Simulation summary

Task: estimate the PBE0-D3(BJ) result for the gas-phase reaction Hf(NEt2)(OMe)3 → Hf(NHEt)(OMe)3 + C2H4 (remark: not checked against measurements).
Answer: enthalpy of activation at 298 K (one step) 269.0 kJ mol⁻¹ and entropy change from reactants to transition state at 298 K and 1 bar, one step -5 J/(mol K)

Q: What does CCSD(T)//ωB97X-D3(BJ) give for the gas-phase formation of Ti(SiHCl2)I3 and HI from TiI4 and SiH2Cl2 by silylation (remark: not checked against measurements; its basis overbinds saddles with such heavy atoms, so the barrier is probably too low)?
A: The enthalpy of the singlet transition state relative to the separated reactants at 298 K is 197.4 kJ mol⁻¹.

Task: estimate the ωB97M(2)//PBE0-D3(BJ) result for the gas-phase reaction Ga(Me-amd) + H2O → Ga(OH) + HMe-amd (Me-amd: N,N'-dimethylacetamidinato) (remark: not checked against measurements; the saddle lies below the separated products; the reactants first form a complex; the barrier from the reactants' complex may be much higher).
Answer: one-step activation enthalpy at 298 K relative to the separated reactants -19.7 kJ mol⁻¹

Task: estimate the ωB97M(2)//PBE0-D3(BJ) result for the gas-phase reaction Ge2H6 + H2O → GeH3(OH) + GeH4 (remark: not checked against measurements; the barrier from the reactants' complex may be much higher).
Answer: one-step activation enthalpy at 298 K relative to the separated reactants 196.8 kJ mol⁻¹

Q: What does PW6B95-D3(BJ)//ωB97X-D3(BJ) give for the gas-phase ligand exchange SiBr4 + Al(CH3)3 → SiBr3CH3 + Al(CH3)2Br (remark: not checked against measurements)?
A: The enthalpy of the singlet transition state relative to the separated reactants at 298 K is 65.6 kJ mol⁻¹.

Task: estimate the ωB97M-V//PBE0-D3(BJ) result for the gas-phase reaction Te(NHMe)2 → TeH(NHMe) + HN=CH2 (remark: not checked against measurements).
Answer: enthalpy of activation at 298 K (one step) 211.7 kJ mol⁻¹, ΔG^‡ for one step at 298 K, 1 bar 212 kJ mol⁻¹, ΔG^‡ for one step at 500 K, 1 bar 212 kJ mol⁻¹ and ΔG^‡ for one step at 700 K, 1 bar 212 kJ mol⁻¹

Q: What does r2SCAN-D4//PBE0-D3(BJ) give for the gas-phase reaction WF4 + NH3 → WF3(NH2) + HF (remark: not checked against measurements; the saddle lies below the separated products; the barrier from the reactants' complex may be much higher)?
A: The one-step activation enthalpy at 298 K relative to the separated reactants is 44.6 kJ mol⁻¹.

Q: What does r2SCAN-D4//ωB97X-D3(BJ) give for the homogeneous gas reaction SiHCl$_{3}$ + SiCl$_{2}$ → SiHCl$_{2}$SiCl$_{3}$ (bond insertion) (remark: the same calculation in ωB97M-V missed its lab check on activation energies)?
A: The enthalpy of the singlet transition state relative to the separated reactants at 298 K is 29.2 kJ mol⁻¹.

Q: What does CCSD(T)//PBE0-D3(BJ) give for the gas-phase reaction AsH2(NCO) → AsH + HNCO (remark: not checked against measurements; the products need a change of spin)?
A: The enthalpy of activation at 298 K (one step) is 215.6 kJ mol⁻¹.

Q: What does CCSD(T)//ωB97X-D3(BJ) give for the metathesis reaction TaF$_{5}$ + SiCl$_{4}$ → TaClF$_{4}$ + SiCl$_{3}$F in the gas phase (remark: not checked against measurements; its basis overbinds saddles with such heavy atoms, so the barrier is probably too low)?
A: The enthalpy of the singlet transition state relative to the separated reactants at 298 K is 53.5 kJ mol⁻¹.

Q: What does CCSD(T)//PBE0-D3(BJ) give for the gas-phase reaction AlMeCl2 + HF → AlMeFCl + HCl (remark: not checked against measurements; the saddle lies below the separated products; the reactants first form a complex; the barrier from the reactants' complex may be much higher)?
A: The one-step activation enthalpy at 298 K relative to the separated reactants is -33.4 kJ mol⁻¹.

Task: estimate the r2SCAN-D4//ωB97X-D3(BJ) result for NiCl$_{2}$ + HCOOH → Ni(HCOO)Cl + HCl (gas-phase protonolysis) (remark: the same calculation in ωB97M-V missed its lab check on activation energies; the saddle lies below the separated products).
Answer: 298 K activation enthalpy for the triplet channel measured from the separated-reactant asymptote -34.1 kJ mol⁻¹

Q: What does PW6B95-D3(BJ)//ωB97X-D3(BJ) give for the gas-phase abstraction Ru(CH2CHCHCH2)(PhEt) + OH → Ru(cyclo[C(CH2CH2)CHCHCHCHCH])(CH2CHCHCH2) + H2O (PhEt: ethylbenzene) (remark: the same calculation in ωB97M-V missed its lab check on activation energies)?
A: The activation enthalpy at 298 K relative to the separated reactants on the doublet surface is -25.4 kJ mol⁻¹.

Q: What does r2SCAN-D4//PBE0-D3(BJ) give for the gas-phase reaction Ta(vinyl)Cl4 → TaHCl4 + C2H2 (remark: not checked against measurements; the saddle lies below the separated products)?
A: The enthalpy of activation at 298 K (one step) is 176.9 kJ mol⁻¹.

Q: What does PBE0-D3(BJ) give for the gas-phase reaction cyclo[CH(SiI3)CHCHCHCH] → cyclo[CHCHCHCHCHI] + SiI2 (remark: the same calculation in ωB97M-V missed its lab check on main-group barriers; the saddle lies below the separated products)?
A: The activation enthalpy at 298 K (one step) is 240.7 kJ mol⁻¹ and the Eyring activation entropy at 298 K and 1 bar (single step) is -4 J/(mol K).

Q: What does CCSD(T)//PBE0-D3(BJ) give for the gas-phase reaction Nb(CH3O)5 → Nb(CH3O)3(HCHO) + CH3OH (remark: the same calculation in ωB97M-V missed its lab check on main-group barriers)?
A: The activation enthalpy at 298 K (one step) is 173.6 kJ mol⁻¹.